Simulation summary

When the reaction Me-amd* → CH3NC(CH3)NCH2* + H* on Ir(111) (Me-amd: N,N'-dimethylacetamidinate) is calculated with harmonic transition-state theory on optB88-vdW//rev-vdW-DF2 (remark: the same calculation in rev-vdW-DF2 missed its lab check on barriers), the base-10 logarithm of the forward reaction rate constant in s⁻¹ at 200 °C is 5.5, the base-10 logarithm of the forward reaction rate constant in s⁻¹ at 300 °C is 6.8, the base-10 logarithm of the forward reaction rate constant in s⁻¹ at 400 °C is 7.7 and the log10 of the reverse reaction rate per site in s⁻¹ at unit coverages and 300 °C is 3.6.
We ran HISS on the F_O defect in a-In-Ga-Zn-O with a cation ratio of In:Ga:Zn = 2:3:1 (at an O site originally bonded to Ga at 1.86 Å, Ga at 2.06 Å, In at 2.20 Å, In at 2.23 Å) (remark: a learned potential made the glass; not checked against measurements; one site in one model; includes a lasting rearrangement of the glass) and found that its Ec − ε(1−/1+) is -0.01 eV.